Simulation summary

Within hybrid DFT (HSE06), interstitial Cl at the GaAs/Ge(001) interface (1.55 × 10¹⁴ atoms per square centimeter) (remark: another sort of site lies lower) is found to have an energy of an interstitial in bulk Ge relative to the main interface site of 0.18 eV and an interstitial site energy at the interface, referenced to the main interface site of 0.00 eV.

the crystalline Ti3MoC4/a-Al2O3 interface was studied in r2SCAN with HSE06 band edges (remark: a learned potential made the glass; doubtful), where its φ_Bp equals 3.721 eV.

Zr2Ga in contact with InAs (100) was studied in r2SCAN with HSE06 band edges (remark: this method failed its lab check), where its φ_Bn equals -0.59 eV and its φ_Bp equals 0.84 eV.

TaNi2Ga on AlGaAs2(110) was studied in r2SCAN with HSE06 band edges (remark: this method failed its lab check), where its φ_Bn equals 0.87 eV and its φ_Bp equals 0.87 eV.

Within r2SCAN+rVV10, cubic TiRu (100) on cubic RbBr (100) (remark: this method failed a lab check: work of separation) is found to have an ideal work of separation (W_sep) of 0.66 J m⁻².

Within r2SCAN+rVV10, P63/mmc Nb4AlC3(0001) on P-62m TaN(11-20) is found to have a shortest nearest-neighbor distance across the interface of 2.04 Å.

Within DFT (r2SCAN), OsB2 in contact with c-BN (001) is found to have an energy per unit interface area of 4.29 J m⁻².

Zn_Al or Zn_In at the In0.5Al0.5As/InP(001) interface (0.72 × 10¹⁴ atoms per square centimeter) was studied in DFT (r2SCAN), where its segregation energy from bulk InP equals -0.03 eV and its segregation energy from bulk In0.5Al0.5As equals 0.00 eV.

the rhombohedral RbErO2 (10-11)/cubic CsPbCl3 (110) heterojunction was studied in r2SCAN+rVV10 with HSE06 band edges (remark: 4f levels left out), where its VBO (film relative to the substrate) equals -0.77 eV.

HfIr3 on SiGe(001) was studied in DFT (r2SCAN), where its energy per unit interface area equals 0.32 J m⁻².

arsenic replacing silicon at the interface between Er3Si5(11-21) and Si(001) (1.69 × 10¹⁴ atoms per square centimeter) was studied in DFT (r2SCAN) (remark: a lone dopant may differ; an idealized interface; this method failed its lab check), where its energy change on moving the impurity from bulk silicon to the interface equals -1.34 eV, its segregation energy from bulk Er3Si5 equals -0.51 eV, its solute partitioning energy from silicon into Er3Si5 equals -0.82 eV and its Schottky barrier height change for electrons relative to the clean interface equals -0.04 eV.

Pm-3m TbHg(100) on I-4 ZnIn2Se4(100) was studied in r2SCAN+rVV10 with HSE06 band edges (remark: this method failed a lab check: a barrier's change between two metals on one substrate; 4f levels left out), where its φ_Bn equals 0.08 eV and its φ_Bp equals 1.74 eV.

cubic AlAs (110) on cubic AlP (110) was studied in r2SCAN+rVV10, where its ideal work of adhesion equals 2.16 J m⁻², its distance between the closest film and substrate atoms equals 2.36 Å and its interfacial dipole step Δ_dip equals 0.02 eV.

the cubic AlAs (100)/zinc-blende BeTe (100) heterojunction, fit 2 was studied in hybrid DFT (HSE06), where its VBO (film relative to the substrate) equals -0.68 eV.

Within r2SCAN+rVV10 with HSE06 band edges, the mullite-type Bi2Al4O9 (001)/orthorhombic Sr2Si (001) heterojunction is found to have a VBO (film relative to the substrate) of -2.98 eV and a CBO (film relative to the substrate) of 0.09 eV.

Within DFT (r2SCAN), the AuTa/a-ZrO2 interface (remark: a learned potential made the glass; this method failed a lab check: effective work function on HfO₂) is found to have a gate electrode EWF of 4.131 eV.

Im-3m Nb(110) on F-43m GaN(110) was studied in r2SCAN+rVV10, where its shortest nearest-neighbor distance across the interface equals 2.32 Å and its interface dipole (ID) equals 0.63 eV.

Within r2SCAN+rVV10, cubic ZnS (110) on cubic Gd2O3 (110) is found to have an ideal work of separation (W_sep) of 1.46 J m⁻², a shortest nearest-neighbor distance across the interface of 1.93 Å and an interface dipole (ID) of 2.66 eV.

Within r2SCAN+rVV10, polar orthorhombic hafnia-structured HfO2 (110) covered by Pt3Sn (111) is found to have an interfacial distance of 2.22 Å.

K0.5Ag0.5TaO3/K0.5Na0.5Ta0.25Nb0.75O3 on PbSn0.5Ti0.5O3(001) was studied in a dielectric-dependent hybrid + SOC (remark: this method failed a lab check: barrier for electrons), where its CBO (second layer relative to the first layer) equals -0.585 eV.

Within DFT (r2SCAN), PdSn4 in contact with Ge (100) is found to have an energy per unit interface area of 0.65 J m⁻².

Within r2SCAN+rVV10, a bilayer with Bi2Te2Se on top of SnSe2 is found to have a binding energy per unit area of 13.48 meV/Å^2, an interlayer distance of 3.543 Å and an interfacial dipole shift of -0.082 eV.

Within DFT (r2SCAN), the crystalline NbZr/a-Al2O3 interface, with 7 interfacial O atoms per nm² (remark: a learned potential made the glass) is found to have a vacuum work function of the separated metal slab of 3.385 eV and a work of adhesion W_ad for rigid separation of 1.907 J m⁻².

Within r2SCAN+rVV10, α2-Ti3Al (10-10) on bcc Nb (110) is found to have an ideal work of separation (W_sep) of 3.95 J m⁻², a shortest nearest-neighbor distance across the interface of 2.57 Å and an interfacial contact potential of -0.60 eV.